With PBEsol ΔSCF on r2SCAN+rVV10 geometries, we obtain for a surface Zn atom (bonded to H and 3 O; 1.1 Å below the adsorbate-free surface's top heavy atom) beside intact adsorbed SiH2I2 on clean amorphous InGaZnO$_4$ (adsorbed at an areal density of 0.86/nm²) (remark: its lab check passed, but had no case like this; one small patch, and a learned potential made the glass; at best metastable, as a reacted form is lower) a ΔBE(Zn 2p3/2) vs. the substrate peak of 1.25 eV.